## tetragonal Pd12Au3Sb [P4/mmm]
r2SCAN meta-GGA results
formation energy: -0.1 eV/atom

## orthorhombic Y3Bi2Se [Immm]
r²SCAN+rVV10 results
formation energy: -1.4 eV/atom

## Ti4NiBi2 [I4/mcm]
r2SCAN meta-GGA results
formation energy: -0.3 eV/atom

## tetragonal Pt [I4/mmm]
r2SCAN meta-GGA results
formation energy: 0.0 eV/atom

## monoclinic Tl2CoCl2F2 [C2/m]
r²SCAN+U+rVV10 results
formation energy: -1.6 eV/atom

## orthorhombic FeNi4Ir [Cmmm]
r2SCAN meta-GGA results
formation energy: -0.1 eV/atom

## triclinic C11H18Cl3N2NbO2 [P-1]
r²SCAN+rVV10 results
formation energy: -0.3 eV/atom

## monoclinic HfZrCoAs [P21/m]
r2SCAN meta-GGA results
formation energy: -0.8 eV/atom

## rhombohedral Sr13Y6F43 [R3]
r2SCAN meta-GGA results
formation energy: -4.3 eV/atom

## tetragonal V2CoNi [P4/mmm]
r2SCAN meta-GGA results
formation energy: -0.1 eV/atom

## cubic ZrRh3B [Pm-3m]
r2SCAN meta-GGA results
formation energy: -0.8 eV/atom

## hexagonal Ni3AlB [P63/mmc]
r2SCAN meta-GGA results
formation energy: -0.4 eV/atom

## orthorhombic Mg5Pd6P [Cmmm]
r2SCAN meta-GGA results
formation energy: -0.6 eV/atom

## Pt8Cu3B2 [C2/m]
r2SCAN meta-GGA results
formation energy: -0.1 eV/atom

## monoclinic Na3Y2InO6 [C2/m]
r2SCAN meta-GGA results
formation energy: -2.6 eV/atom

## tetragonal Ag14InBi [P4/mmm]
r2SCAN meta-GGA results
formation energy: 0.0 eV/atom

## tetragonal CmSiO4 [I41/amd]
r2SCAN meta-GGA results
formation energy: -3.0 eV/atom

## monoclinic Rb2GeCl4F2 [C2/m]
r²SCAN+rVV10 results
formation energy: -2.1 eV/atom

## triclinic C4H8AgBF4S2 [P-1]
r²SCAN+rVV10 results
formation energy: -0.9 eV/atom

## orthorhombic FeCo [Cmmm]
r2SCAN meta-GGA results
formation energy: -0.2 eV/atom

## tetragonal ErMo(CN)8·4H2O [P4/nmm]
r²SCAN+rVV10 results
formation energy: -0.4 eV/atom

## hexagonal Tm2Co7B3 [P6/mmm]
r2SCAN meta-GGA results
formation energy: -0.4 eV/atom

## cubic TlPdCl3 [Pm-3m]
r2SCAN meta-GGA results
formation energy: -0.9 eV/atom

## orthorhombic SrGa [Pnma]
r2SCAN meta-GGA results
formation energy: -0.5 eV/atom